Co (Fm-3m), pair of substitutional manganese (replacing cobalt) and interstitial hydrogen atoms, separated by 1.84 Å, 4 host atoms adjacent to both, 5 Co around H, 108-site supercell by DFT-r2SCAN => relaxation volume difference ΔΩ_rel (pair minus sum of isolated defects) -0.1 Å³, largest displacement among the host lattice atoms 0.06 angstrom, Bader charge on Mn 0.52 e, closest Mn-Co contact 2.50 angstrom, off-center displacement of Mn 0.05 angstrom, Bader charge on H -0.36 e
amorphous gallium zinc oxide with an atomic Ga:Zn ratio of 5:1, O atom (bonded to 3 Ga; 2.89 Å from the defect) at interstitial H (charge -1; as H on metal; nearest metals Ga at 1.6 Å, Ga at 2.1 Å, Ga at 2.5 Å, Ga at 3.0 Å and Ga at 3.7 Å) by DFT-r2SCAN (remark: such values missed their lab check; a learned potential made the glass; usually not the lowest form at this charge; includes a lasting rearrangement of the glass) => electric quadrupole coupling constant C_Q of the O-17 nucleus 4.19 MHz, η (EFG) 0.74
Si(OCH3)4 + GeH4 → SiH(OCH3)3 + GeH3OCH3 (gas-phase ligand exchange) by PW6B95-D3(BJ)//ωB97X-D3(BJ) (remark: not checked against measurements) => ΔH of reaction at 298 K 100.0 kJ/mol
amorphous phase of Al2SiO5, reaction Si-O + HCl → Si-Cl + H-O of one molecule with one Si-O bond, attack at the Si of one SiO4 unit, 1.63 Å bond taken as typical, leaving O shared by 2 Si with a bridging angle of 137° by rev-vdW-DF2 on r2SCAN+rVV10 geometries (remark: the same calculation in r2SCAN+rVV10 missed its lab check on reaction energies; a learned potential made the glass; other bonds change too; the search is unsure in glasses with a metal; includes a lasting rearrangement of the glass) => reaction energy relative to the gas-phase molecule and the pristine glass (negative = exothermic) 1.37 eV
diamond-cubic Ge (Fd-3m), N on Ge's site next to interstitial O, net spin 0 μB at charge +1 and 1 μB at charge 0 by DD-r2SCAN => (+/0) charge transition level above the VBM 0.13 eV, (+/0) charge transition level below the CBM 0.58 eV
TaC (Fm-3m), freestanding 1.93 nm thick membrane with (111) surface orientation, made, thickness 15 atomic layers, two Ta-terminated surfaces, T = 300 K, I ∥ [10-1] by RPBE on rescaled r2SCAN geometries (remark: not checked against measurements) => ballistic conductance per unit width 14.0 G₀/nm, ballistic conductance per unit cross-sectional area 0.557 ×10¹⁵ S/m², area-normalized ballistic conductance relative to bulk 0.526, electrical conductivity normalized to the bulk value for the same constant relaxation time 0.263
Ir(111) (clean surface), ordered monolayer of the carboxylic acid C11H5F17O2 (R-COOH → RCOO* + ½ H2, R = 1H,1H,2H,2H-perfluorodecyl), Γ = 3.14 molecules nm⁻², 2/cell by rev-vdW-DF2 (remark: this kind of calculation missed its lab check) => z_max(molecules) − z_max(uncoated surface), excluding H atoms 14.0 angstrom
HfO2 film on the GaN(0001) substrate, O atom (bonded to 2 Hf at 1.90 to 1.94 Å with an angle of 142°; 0.8 Å from the defect's centre; 2.4 Å into the amorphous HfO2 from the interface at the Ga face (0001) of GaN) at an O vacancy (charge 0; 2.5 Å into the amorphous HfO2 from the interface at the Ga face (0001) of GaN) in a stack by r2SCAN ΔSCF on HSE06 geometries (remark: atoms' shifts narrowly missed their lab check; one small model of the interface; atoms move off their sites) => XPS binding-energy shift of O 1s from the same atom's defect-free value -0.97 eV
amorphous Ga-Zn oxide (Ga:Zn = 1:5), O atom (bonded to 2 Ga and 2 Zn; to 1 Ga and 2 Zn without the defect; 2.68 Å from the defect) at an O vacancy holding two H (charge 0; as two H on metals; the missing O was bonded to 4 Zn; nearest metals Zn at 2.0 Å, Zn at 2.1 Å, Zn at 2.4 Å, Zn at 2.8 Å and Zn at 2.9 Å) by DFT-r2SCAN (remark: such values missed their lab check; a learned potential made the glass; includes a lasting rearrangement of the glass) => electric quadrupole coupling constant C_Q of the O-17 nucleus 1.78 MHz, η (EFG) 0.44
gas-phase protonolysis of the In–Cp bond in CpIn by HI, giving InI + CpH by CCSD(T)//ωB97X-D3(BJ) => ΔH of reaction at 298 K -36.4 kJ/mol
In-Ga-Zn oxide (amorphous, 2:1:3 metal atomic ratio), O atom (bonded to 2 In, 1 Ga and 1 Zn at 1.98 to 2.25 Å), melt-quench model no. 5, without defects by DFT-r2SCAN (remark: such values missed their lab check; a learned potential made the glass) => electric quadrupole coupling constant C_Q of the O-17 nucleus -2.17 MHz, η (EFG) 0.55
cubic perovskite TiSrO3, Cd incorporated on the Sr sublattice (CdSr) by r2SCAN with HSE06 band edges => lowest charge state that is stable 0.00 e
Al vacancy near the interface of pseudomorphic Al0.25Ga0.75N on GaN(0001), Al0.25Ga0.75N side, 4.2 Å from interface 1, adjacent GaN (0001) with Ga polarity, 4 N bonded site by HISS (remark: one site in one model; shallow levels aren't counted; the defect moves or rebonds away from this site; a broken-symmetry spin state) => equilibrium charge state with EF = E_VBM of GaN 4 e, most stable defect charge when the Fermi energy is at the bottom of the GaN conduction band -3 e
a single Ru adatom at a B step (with a triangular microfacet), with Ni in every third site of its edge, of Ru(0001) by r2SCAN+rVV10 (remark: this method missed its lab check on barriers; the program warned about an electronic state; functionals disagree on its spin; the slab's magnetism may be an artefact; the added element's arrangement is assumed) => activation energy for adatom hopping on the upper terrace 0.592 eV, ledge diffusion barrier, hopping at the foot of the step 0.617 eV, Ea for step descent by hopping (initial state at the upper step edge) 0.659 eV, saddle-point energy for hopping down the step relative to the terrace-diffusion saddle point 0.286 eV, Eex for descent of the step (from the upper edge) 0.288 eV, Schwoebel barrier for exchange at the step edge (descent saddle less terrace saddle) -0.085 eV
In-Ga-Zn oxide (amorphous, 5:1:6 metal atomic ratio), In atom (bonded to 4 O; to 5 O without the defect; 3.27 Å from the defect) at an O vacancy holding one H (charge +1; as H on metal; the missing O was bonded to 3 In; nearest metals In at 2.1 Å, In at 2.3 Å, In at 2.5 Å, Zn at 3.4 Å and In at 3.5 Å) by HSE06 on r2SCAN geometries (remark: such values missed their lab check, which had only other elements; a learned potential made the glass) => ¹¹⁵In nuclear quadrupole coupling constant (C_Q) -406 MHz
amorphous Si3N4 with 4.3 NH2 and 4.3 NH per nm², C atom (in C11H20O2; bonded to O and 2 C, and to N of the surface) of reacted 2,2,6,6-tetramethyl-3,5-heptanedione (enol) (inserted into a surface Si-N bond), coverage 0.43 per nm² by HSE06 ΔSCF on r2SCAN+rVV10 geometries (remark: not checked against measurements; one small patch, and a learned potential made the glass; the surface is metastable, as it has a lower form; other products may be lower) => core-level C 1s binding-energy shift (relative to C bonded to O and 2 C in gaseous Hthd, 1.25, 1.43 and 1.53 Å from its heavy neighbours) -1.22 eV